Task: estimate the r2SCAN+D3(BJ) result for C18H12N2O2 (C2).
Answer: O-site bond length averaged over the 2 nearest neighbours 1.371 Å